K2LiAlH6 (Fm-3m, No. 225) by LAK => volume per atom 12 Å³ per atom